Computed values

When ScFeNiSi2 (space group I-4m2) is calculated with r2SCAN meta-GGA, the plasma frequency is 3.03 eV, the square root of the mean-square Fermi velocity is 2.90 ×10⁵ m/s, the product of electrical resistivity ρ and carrier mean free path λ is 16.4 ×10⁻¹⁶ Ω m², the plasma frequency along the direction where it is lowest is 2.96 eV, the largest principal plasma frequency is 3.17 eV and the product of resistivity and electron mean free path along the most favourable axis is 16.4 ×10⁻¹⁶ Ω m².
We ran r2SCAN meta-GGA on Sc3AsTe2 (space group C2/c) and found that its plasma frequency is 3.24 eV, its square root of the mean-square Fermi velocity is 3.98 ×10⁵ m/s, its product of electrical resistivity ρ and carrier mean free path λ is 20.0 ×10⁻¹⁶ Ω m², its plasma frequency along the direction where it is lowest is 2.44 eV, its largest principal plasma frequency is 3.86 eV and its product of resistivity and electron mean free path along the most favourable axis is 15.1 ×10⁻¹⁶ Ω m².
When K3Li2F6 (space group Fmmm) is calculated with r2SCAN meta-GGA, the plasma frequency is 1.60 eV, the square root of the mean-square Fermi velocity is 2.16 ×10⁵ m/s, the product of electrical resistivity ρ and carrier mean free path λ is 50.3 ×10⁻¹⁶ Ω m², the plasma frequency along the direction where it is lowest is 0.06 eV, the largest principal plasma frequency is 2.76 eV and the product of resistivity and electron mean free path along the most favourable axis is 17.0 ×10⁻¹⁶ Ω m².
When FePd6Cu5 (space group Cmmm) is calculated with r2SCAN meta-GGA, the plasma frequency is 4.89 eV, the square root of the mean-square Fermi velocity is 6.33 ×10⁵ m/s, the product of electrical resistivity ρ and carrier mean free path λ is 15.6 ×10⁻¹⁶ Ω m², the plasma frequency along the direction where it is lowest is 4.71 eV, the largest principal plasma frequency is 5.10 eV and the product of resistivity and electron mean free path along the most favourable axis is 13.3 ×10⁻¹⁶ Ω m².
We ran r2SCAN meta-GGA on ScRhIn (space group Pnma) and found that its plasma frequency is 3.41 eV, its square root of the mean-square Fermi velocity is 4.84 ×10⁵ m/s, its product of electrical resistivity ρ and carrier mean free path λ is 21.3 ×10⁻¹⁶ Ω m², its plasma frequency along the direction where it is lowest is 2.34 eV, its largest principal plasma frequency is 4.63 eV and its product of resistivity and electron mean free path along the most favourable axis is 12.3 ×10⁻¹⁶ Ω m².
When Mo2Rh2Pt5 (space group C2/m) is calculated with r2SCAN meta-GGA, the plasma frequency is 3.70 eV, the square root of the mean-square Fermi velocity is 3.06 ×10⁵ m/s, the product of electrical resistivity ρ and carrier mean free path λ is 12.4 ×10⁻¹⁶ Ω m², the plasma frequency along the direction where it is lowest is 3.31 eV, the largest principal plasma frequency is 4.36 eV and the product of resistivity and electron mean free path along the most favourable axis is 9.32 ×10⁻¹⁶ Ω m².
We ran r2SCAN meta-GGA on Nb4Al (space group Fmmm) and found that its plasma frequency is 5.98 eV, its square root of the mean-square Fermi velocity is 5.33 ×10⁵ m/s, its product of electrical resistivity ρ and carrier mean free path λ is 7.98 ×10⁻¹⁶ Ω m², its plasma frequency along the direction where it is lowest is 3.72 eV, its largest principal plasma frequency is 7.37 eV and its product of resistivity and electron mean free path along the most favourable axis is 5.32 ×10⁻¹⁶ Ω m².
When YPd9In2 (space group P4/mmm) is calculated with r2SCAN meta-GGA, the plasma frequency is 3.92 eV, the square root of the mean-square Fermi velocity is 3.74 ×10⁵ m/s, the product of electrical resistivity ρ and carrier mean free path λ is 14.3 ×10⁻¹⁶ Ω m², the plasma frequency along the direction where it is lowest is 3.12 eV, the largest principal plasma frequency is 4.26 eV and the product of resistivity and electron mean free path along the most favourable axis is 12.8 ×10⁻¹⁶ Ω m².
We ran r2SCAN meta-GGA on Zr5W (space group Cm) and found that its plasma frequency is 3.67 eV, its square root of the mean-square Fermi velocity is 3.10 ×10⁵ m/s, its product of electrical resistivity ρ and carrier mean free path λ is 12.0 ×10⁻¹⁶ Ω m², its plasma frequency along the direction where it is lowest is 3.09 eV, its largest principal plasma frequency is 4.39 eV and its product of resistivity and electron mean free path along the most favourable axis is 8.58 ×10⁻¹⁶ Ω m².
We ran r2SCAN meta-GGA on Ca2Au2Pb (space group P4/mbm) and found that its plasma frequency is 5.15 eV, its square root of the mean-square Fermi velocity is 8.44 ×10⁵ m/s, its product of electrical resistivity ρ and carrier mean free path λ is 16.5 ×10⁻¹⁶ Ω m², its plasma frequency along the direction where it is lowest is 4.62 eV, its largest principal plasma frequency is 6.08 eV and its product of resistivity and electron mean free path along the most favourable axis is 12.2 ×10⁻¹⁶ Ω m².
When BaCuSb (space group P6_3/mmc) is calculated with r2SCAN+rVV10, the plasma frequency is 0.78 eV, the square root of the mean-square Fermi velocity is 3.29 ×10⁵ m/s, the product of electrical resistivity ρ and carrier mean free path λ is 297 ×10⁻¹⁶ Ω m², the plasma frequency along the direction where it is lowest is 0.48 eV, the largest principal plasma frequency is 0.90 eV and the product of resistivity and electron mean free path along the most favourable axis is 242 ×10⁻¹⁶ Ω m².
We ran r2SCAN meta-GGA on V5S4 (space group I4/m) and found that its plasma frequency is 1.78 eV, its square root of the mean-square Fermi velocity is 2.54 ×10⁵ m/s, its product of electrical resistivity ρ and carrier mean free path λ is 40.6 ×10⁻¹⁶ Ω m², its plasma frequency along the direction where it is lowest is 1.08 eV, its largest principal plasma frequency is 2.68 eV and its product of resistivity and electron mean free path along the most favourable axis is 19.0 ×10⁻¹⁶ Ω m².
We ran r2SCAN meta-GGA on Ag3Au6Zn (space group P2_1/m) and found that its plasma frequency is 7.17 eV, its square root of the mean-square Fermi velocity is 11.3 ×10⁵ m/s, its product of electrical resistivity ρ and carrier mean free path λ is 11.2 ×10⁻¹⁶ Ω m², its plasma frequency along the direction where it is lowest is 6.74 eV, its largest principal plasma frequency is 7.47 eV and its product of resistivity and electron mean free path along the most favourable axis is 10.2 ×10⁻¹⁶ Ω m².
When LaMg6Zn4 (space group P-6m2) is calculated with r2SCAN meta-GGA, the plasma frequency is 4.60 eV, the square root of the mean-square Fermi velocity is 8.11 ×10⁵ m/s, the product of electrical resistivity ρ and carrier mean free path λ is 19.5 ×10⁻¹⁶ Ω m², the plasma frequency along the direction where it is lowest is 4.03 eV, the largest principal plasma frequency is 5.57 eV and the product of resistivity and electron mean free path along the most favourable axis is 13.2 ×10⁻¹⁶ Ω m².
When YMgIr (space group Pnma) is calculated with r2SCAN meta-GGA, the plasma frequency is 3.58 eV, the square root of the mean-square Fermi velocity is 4.97 ×10⁵ m/s, the product of electrical resistivity ρ and carrier mean free path λ is 21.1 ×10⁻¹⁶ Ω m², the plasma frequency along the direction where it is lowest is 3.41 eV, the largest principal plasma frequency is 3.84 eV and the product of resistivity and electron mean free path along the most favourable axis is 16.5 ×10⁻¹⁶ Ω m².
When Ag5Ga3 (space group P-4m2) is calculated with r2SCAN meta-GGA, the plasma frequency is 6.26 eV, the square root of the mean-square Fermi velocity is 9.16 ×10⁵ m/s, the product of electrical resistivity ρ and carrier mean free path λ is 12.7 ×10⁻¹⁶ Ω m², the plasma frequency along the direction where it is lowest is 4.63 eV, the largest principal plasma frequency is 6.94 eV and the product of resistivity and electron mean free path along the most favourable axis is 10.8 ×10⁻¹⁶ Ω m².
When Ce2PtGa (space group Amm2) is calculated with r2SCAN meta-GGA, the plasma frequency is 2.09 eV, the square root of the mean-square Fermi velocity is 1.89 ×10⁵ m/s, the product of electrical resistivity ρ and carrier mean free path λ is 23.7 ×10⁻¹⁶ Ω m², the plasma frequency along the direction where it is lowest is 1.77 eV, the largest principal plasma frequency is 2.29 eV and the product of resistivity and electron mean free path along the most favourable axis is 20.3 ×10⁻¹⁶ Ω m².
When Ba8SrAu6 (space group R-3) is calculated with r2SCAN+rVV10, the plasma frequency is 1.55 eV, the square root of the mean-square Fermi velocity is 2.80 ×10⁵ m/s, the product of electrical resistivity ρ and carrier mean free path λ is 66.4 ×10⁻¹⁶ Ω m², the plasma frequency along the direction where it is lowest is 1.12 eV, the largest principal plasma frequency is 2.17 eV and the product of resistivity and electron mean free path along the most favourable axis is 40.5 ×10⁻¹⁶ Ω m².
When Ag2Au4Zn5 (space group P2/m) is calculated with r2SCAN meta-GGA, the plasma frequency is 6.16 eV, the square root of the mean-square Fermi velocity is 10.0 ×10⁵ m/s, the product of electrical resistivity ρ and carrier mean free path λ is 14.0 ×10⁻¹⁶ Ω m², the plasma frequency along the direction where it is lowest is 5.29 eV, the largest principal plasma frequency is 6.61 eV and the product of resistivity and electron mean free path along the most favourable axis is 11.5 ×10⁻¹⁶ Ω m².
We ran r2SCAN meta-GGA on Ca6Cu2Sn7 (space group C2/m) and found that its plasma frequency is 3.52 eV, its square root of the mean-square Fermi velocity is 6.89 ×10⁵ m/s, its product of electrical resistivity ρ and carrier mean free path λ is 30.0 ×10⁻¹⁶ Ω m², its plasma frequency along the direction where it is lowest is 0.90 eV, its largest principal plasma frequency is 4.49 eV and its product of resistivity and electron mean free path along the most favourable axis is 17.0 ×10⁻¹⁶ Ω m².
We ran r2SCAN meta-GGA on La2Ni4GaSb3 (space group P-4m2) and found that its plasma frequency is 3.99 eV, its square root of the mean-square Fermi velocity is 5.03 ×10⁵ m/s, its product of electrical resistivity ρ and carrier mean free path λ is 16.4 ×10⁻¹⁶ Ω m², its plasma frequency along the direction where it is lowest is 3.21 eV, its largest principal plasma frequency is 4.33 eV and its product of resistivity and electron mean free path along the most favourable axis is 13.7 ×10⁻¹⁶ Ω m².
We ran r2SCAN meta-GGA on HfAuIn (space group I4/mmm) and found that its plasma frequency is 4.59 eV, its square root of the mean-square Fermi velocity is 8.60 ×10⁵ m/s, its product of electrical resistivity ρ and carrier mean free path λ is 20.7 ×10⁻¹⁶ Ω m², its plasma frequency along the direction where it is lowest is 2.90 eV, its largest principal plasma frequency is 5.24 eV and its product of resistivity and electron mean free path along the most favourable axis is 16.0 ×10⁻¹⁶ Ω m².
We ran r2SCAN meta-GGA on PaPt2Zn (space group R-3m) and found that its plasma frequency is 4.19 eV, its square root of the mean-square Fermi velocity is 3.72 ×10⁵ m/s, its product of electrical resistivity ρ and carrier mean free path λ is 10.9 ×10⁻¹⁶ Ω m², its plasma frequency along the direction where it is lowest is 3.35 eV, its largest principal plasma frequency is 4.55 eV and its product of resistivity and electron mean free path along the most favourable axis is 9.24 ×10⁻¹⁶ Ω m².
When SrAg5Ga7 (space group Imm2) is calculated with r2SCAN meta-GGA, the plasma frequency is 4.62 eV, the square root of the mean-square Fermi velocity is 7.79 ×10⁵ m/s, the product of electrical resistivity ρ and carrier mean free path λ is 18.7 ×10⁻¹⁶ Ω m², the plasma frequency along the direction where it is lowest is 4.31 eV, the largest principal plasma frequency is 4.90 eV and the product of resistivity and electron mean free path along the most favourable axis is 17.3 ×10⁻¹⁶ Ω m².
We ran r2SCAN meta-GGA on Hf3Ir2PdAl3 (space group P-62m) and found that its plasma frequency is 3.53 eV, its square root of the mean-square Fermi velocity is 3.98 ×10⁵ m/s, its product of electrical resistivity ρ and carrier mean free path λ is 19.6 ×10⁻¹⁶ Ω m², its plasma frequency along the direction where it is lowest is 1.74 eV, its largest principal plasma frequency is 5.60 eV and its product of resistivity and electron mean free path along the most favourable axis is 8.90 ×10⁻¹⁶ Ω m².
We ran r2SCAN meta-GGA on ordered LaPd2In0.5Ga0.5 (space group P-3m1) and found that its plasma frequency is 4.54 eV, its square root of the mean-square Fermi velocity is 5.98 ×10⁵ m/s, its product of electrical resistivity ρ and carrier mean free path λ is 15.3 ×10⁻¹⁶ Ω m², its plasma frequency along the direction where it is lowest is 2.89 eV, its largest principal plasma frequency is 5.17 eV and its product of resistivity and electron mean free path along the most favourable axis is 12.1 ×10⁻¹⁶ Ω m².
When Ti3PO (space group Cmcm) is calculated with r2SCAN meta-GGA, the plasma frequency is 3.35 eV, the square root of the mean-square Fermi velocity is 3.12 ×10⁵ m/s, the product of electrical resistivity ρ and carrier mean free path λ is 15.5 ×10⁻¹⁶ Ω m², the plasma frequency along the direction where it is lowest is 2.33 eV, the largest principal plasma frequency is 4.46 eV and the product of resistivity and electron mean free path along the most favourable axis is 10.3 ×10⁻¹⁶ Ω m².
When MgAg4Zn2Ga2 (space group C2/m) is calculated with r2SCAN meta-GGA, the plasma frequency is 6.44 eV, the square root of the mean-square Fermi velocity is 9.98 ×10⁵ m/s, the product of electrical resistivity ρ and carrier mean free path λ is 12.5 ×10⁻¹⁶ Ω m², the plasma frequency along the direction where it is lowest is 5.80 eV, the largest principal plasma frequency is 6.87 eV and the product of resistivity and electron mean free path along the most favourable axis is 10.9 ×10⁻¹⁶ Ω m².
When Sr3PtAu2 (space group Cmmm) is calculated with r2SCAN meta-GGA, the plasma frequency is 4.89 eV, the square root of the mean-square Fermi velocity is 6.60 ×10⁵ m/s, the product of electrical resistivity ρ and carrier mean free path λ is 14.6 ×10⁻¹⁶ Ω m², the plasma frequency along the direction where it is lowest is 4.71 eV, the largest principal plasma frequency is 5.12 eV and the product of resistivity and electron mean free path along the most favourable axis is 13.5 ×10⁻¹⁶ Ω m².
We ran r2SCAN meta-GGA on Ba3In2Ga3 (space group P63/mmc) and found that its plasma frequency is 2.20 eV, its square root of the mean-square Fermi velocity is 3.74 ×10⁵ m/s, its product of electrical resistivity ρ and carrier mean free path λ is 42.3 ×10⁻¹⁶ Ω m², its plasma frequency along the direction where it is lowest is 1.79 eV, its largest principal plasma frequency is 2.85 eV and its product of resistivity and electron mean free path along the most favourable axis is 28.0 ×10⁻¹⁶ Ω m².
We ran r2SCAN meta-GGA on Zr3RhPt2In2Al (space group Amm2) and found that its plasma frequency is 2.97 eV, its square root of the mean-square Fermi velocity is 4.18 ×10⁵ m/s, its product of electrical resistivity ρ and carrier mean free path λ is 26.3 ×10⁻¹⁶ Ω m², its plasma frequency along the direction where it is lowest is 1.00 eV, its largest principal plasma frequency is 4.90 eV and its product of resistivity and electron mean free path along the most favourable axis is 10.3 ×10⁻¹⁶ Ω m².
When FrPdTe (space group C2/m) is calculated with r2SCAN+rVV10, the plasma frequency is 2.71 eV, the square root of the mean-square Fermi velocity is 5.90 ×10⁵ m/s, the product of electrical resistivity ρ and carrier mean free path λ is 41.6 ×10⁻¹⁶ Ω m², the plasma frequency along the direction where it is lowest is 0.22 eV, the largest principal plasma frequency is 4.37 eV and the product of resistivity and electron mean free path along the most favourable axis is 16.5 ×10⁻¹⁶ Ω m².